Simulation summary

Task: estimate the HSE06 hybrid DFT result for a (1110)-oriented Mg₂CdZn₂Te₅ surface (space group I4̄m2) (outermost layer Mg₂CdZn₂Te₅, subsurface Mg₂CdZn₂Te₅, from the bulk band edges).
Answer: ionization potential 5.85 eV

Q: What does HSE06 hybrid DFT give for the (001) surface of C2H8Cl2CuN4 (space group C2/c) (ending in NCl over Cu, from the bulk band edges)?
A: The ionization potential is 7.23 eV.

Task: estimate the r2SCAN+rVV10 with HSE06 band edges result for phosphorus replacing silicon in Cu₂HgSiTe₂Se₂ (space group C2) (under the most favorable growth conditions for the defect).
Answer: defect formation energy E^f for a mid-gap Fermi level 1.38 eV

Q: What does r2SCAN+rVV10 with HSE06 band edges give for Br on O's site in WOBr4 (space group I4) (in equilibrium with the phases into which the crystal would decompose)?
A: The ΔE_f(q = +1) with the Fermi energy at the VBM is 0.03 eV, the ΔE_f(q = 0) with the Fermi energy at the VBM is 1.55 eV and the ΔE_f(q = -1) with the Fermi energy at the VBM is 3.98 eV.

Task: estimate the r2SCAN meta-GGA result for the random-alloy phase of Ni₂.₂₅Co₀.₇₅B (space group Pnma).
Answer: mixing enthalpy ΔH_mix 16.7 meV per atom, solid-solution interaction parameter W 0.119 eV per shared site, net spin moment m_s 0.36 μB/atom, density ρ 8.42 g/cm3 and deviation from Vegard's law, (V − V_Vegard)/V_Vegard 0.6 %

Task: estimate the HSE06 hybrid DFT result for antimony replacing tellurium in Te₂SO₇ (space group Pmn2₁) (remark: The perfect crystal gains by a distortion that a defect or a carrier set off in another calculation, so it is probably unstable at 0 K, and these numbers are for the undistorted form).
Answer: (+1/-1) defect level above the top of the valence band 1.58 eV and (+1/-1) defect level below the bottom of the conduction band 2.87 eV

Q: What does r2SCAN+rVV10 give for the random-alloy phase of NbS₂.₂₅Se₀.₇₅ (space group P2₁/m)?
A: The enthalpy of formation is -0.92 eV atom⁻¹.

Q: What does r2SCAN meta-GGA give for a (001)-oriented Hf₂MnCo surface (space group P4/mmm) (outermost layer Mn, subsurface Hf and, on the other side, outermost layer Hf, subsurface Co)?
A: The avg. surface energy γ_s is 1.82 J/m2 and the average isotropic surface stress (positive = tensile) is 2.5 N/m.

Q: What does HSE06 hybrid DFT give for a platinum substitutional adjacent to an indium substitutional in silicon-I?
A: The association energy for In_Si⁰ + Pt_Si⁺¹ → (In_Si-Pt_Si)⁺¹ (energy released on pairing) is 1.27 eV, the association energy for In_Si⁻¹ + Pt_Si⁺¹ → (In_Si-Pt_Si)⁰ (energy released on pairing) is 0.99 eV and the association energy for In_Si⁻¹ + Pt_Si⁰ → (In_Si-Pt_Si)⁻¹ (energy released on pairing) is 0.67 eV.

Task: estimate the HSE06 hybrid DFT result for a (001)-oriented strontium scandate surface (space group Cmcm) (outermost layer SrO, subsurface O, from the bulk band edges).
Answer: ionization potential 4.75 eV

Task: estimate the r2SCAN+rVV10 result for the random-alloy phase of ZrTeSe (space group P3̄m1).
Answer: average zirconium–tellurium nearest-neighbour (NN) separation 2.90 Å and average zirconium–selenium nearest-neighbour (NN) separation 2.69 Å

Q: What does r2SCAN with HSE06 band edges give for an oxygen vacancy in Ba₃W₂O₉ (space group R3̄m) (18h position, fractional coordinates 0.16, 0.84, 0.56) (remark: further charges may be stable; By its imaginary polar vibration the perfect crystal would distort at 0 K, and these numbers are for the undistorted form)?
A: The (+2/+1) defect level above the top of the valence band is 3.46 eV and the (+2/+1) defect level below the bottom of the conduction band is 0.67 eV.

Q: What does HSE06 hybrid DFT give for the (101) surface of Cu3Mn2F12·12H2O (space group P-1) (ending in FH2O over O, from the bulk band edges)?
A: The ionization potential is 8.31 eV.

Task: estimate the r2SCAN+rVV10 result for Te₃SeO₈ (space group P1̄).
Answer: d_NN(Se–O) 1.70 Å and d_NN(Te–O) 1.90 Å

Task: estimate the HSE06 hybrid DFT result for a (104̄)-oriented Ba₂SiTe₂S₂ surface (space group P2₁/m) (outermost layer Ba₀.₅Te₀.₅ (out of Ba₂SiTe₂S₂), subsurface a half layer of Ba₂SiTe₂S₂, Ba₁.₅SiTe₁.₅S₂ (out of Ba₂SiTe₂S₂) and Ba₂SiTe₂S₂, from the bulk band edges).
Answer: E_vac − E_CBM 1.49 eV

Task: estimate the HSE06 hybrid DFT result for F on S's site in Ga5As3S3 (space group Pmm2) (site 1b at 0 0.5 0.8).
Answer: (+1/-1) defect level above the top of the valence band 1.49 eV and (+1/-1) defect level below the bottom of the conduction band 0.22 eV

Q: What does r2SCAN with HSE06 band edges give for fluorine replacing selenium in Cu₂CdSiSe₃S (space group Cm) (2a site at x = 0.64, y = 0, z = 0.22, growth conditions giving the lowest defect formation energy)?
A: The ΔE_f(q = +1) with the Fermi energy at the VBM is 0.57 eV, the ΔE_f(q = 0) with the Fermi energy at the VBM is 2.17 eV and the ΔE_f(q = -1) with the Fermi energy at the VBM is 3.96 eV.

Task: estimate the r2SCAN+U result for a (112)-oriented CuNiCr₂O₈ surface (space group C2/m) (outermost layer O, subsurface 2 O).
Answer: azimuthally averaged tensile surface stress 1.0 N/m

Task: estimate the r2SCAN meta-GGA result for a (112)-oriented Hf₃SiO₈ surface (space group I4̄2m) (outermost layer 3 O, subsurface O and Hf₃Si, from the bulk band edges).
Answer: E_vac − E_CBM 3.43 eV

Q: What does r2SCAN with HSE06 band edges give for cerium replacing hafnium in baddeleyite-type hafnium oxide?
A: The photoluminescence linewidth at room temperature for recombination of a valence-band hole with the defect in charge state -1 is 0.65 eV.

Task: estimate the r2SCAN+U result for a (110)-oriented Ni₂Mn₃O₈ surface (space group C2/m) (outermost layer O, subsurface O and Ni).
Answer: occupied surface-state energy referenced to the valence band top 0.42 eV, E_CBM − E_SS (lowest unoccupied surface state) 0.33 eV and azimuthally averaged tensile surface stress 0.7 N/m

Task: estimate the r2SCAN meta-GGA result for a (0001)-oriented 1:2 ordered perovskite barium zinc tantalate surface (outermost layer a half layer of Zn, subsurface Ba, from the bulk band edges).
Answer: ionization potential 4.62 eV

Q: What does r2SCAN meta-GGA give for the random-alloy phase of Ba₀.₇₁₄Sr₁.₂₈₆In₂O₅ (space group Ima2)?
A: The enthalpy of formation is -2.34 eV atom⁻¹.

Q: What does HSE06 hybrid DFT give for a hydrogen interstitial in BaAs₂O₆ (space group C2/c)?
A: The (+1/-1) defect level above the top of the valence band is 3.48 eV and the (+1/-1) defect level below the bottom of the conduction band is 1.52 eV.

Q: What does HSE06 hybrid DFT give for Cr migration by the interstitial mechanism in WSe2 (space group P63/mmc) (bulk 2H, charge +1, unpaired electrons: 5)?
A: The migration barrier within the (0 0 1) plane is 0.56 eV.

Q: What does r2SCAN with HSE06 band edges give for O on F's site in CsAu2F7 (space group C2/c) (site 4e at 0 0.68 0.25) (remark: further charges may be stable)?
A: The no. of unpaired e⁻ (charge 0) is 1 and the no. of unpaired e⁻ (charge -1) is 0.00.

Task: estimate the HSE06 hybrid DFT result for a copper interstitial in corundum (alumina).
Answer: (+3/+2) defect level above the top of the valence band 0.71 eV, (+3/+2) defect level below the bottom of the conduction band 7.39 eV, (+2/+1) defect level above the top of the valence band 2.76 eV and (+2/+1) defect level below the bottom of the conduction band 5.34 eV

Task: estimate the r2SCAN meta-GGA result for a (111)-oriented sulvanite-type copper tantalum sulfide surface (outermost layer Ta, subsurface 3 S and, on the other side, outermost layer 3 Cu, subsurface S).
Answer: avg. surface energy γ_s 0.74 J/m2 and average isotropic surface stress (positive = tensile) 0.4 N/m

Task: estimate the HSE06 hybrid DFT result for potassium replacing barium in BaZn₂O₃ (space group Immm) (remark: further charges may be stable).
Answer: acceptor ionization energy (0/-1) 0.03 eV and (0/-1) defect level below the bottom of the conduction band 3.13 eV

Q: What does r2SCAN+rVV10 with HSE06 band edges give for cobalt replacing niobium in Cu₆NbVTe₈ (space group P4̄2m) (remark: further charges may be stable)?
A: The no. of unpaired e⁻ (charge +1) is 1, the no. of unpaired e⁻ (charge 0) is 4, the no. of unpaired e⁻ (charge -1) is 5 and the no. of unpaired e⁻ (charge -2) is 4.

Task: estimate the r2SCAN+rVV10 result for a (101)-oriented Cu₂InGaTe₄ surface (space group I4̄) (outermost layer Te, subsurface Ga, from the bulk band edges).
Answer: ionization potential 4.87 eV

Task: estimate the r2SCAN+U+rVV10 result for a (101̄3)-oriented titanium dibromide surface (space group P3̄m1) (outermost layer Br, subsurface Br, Ti and Br).
Answer: Br surface-atom displacement along the outward normal, referenced to the slab center -0.33 Å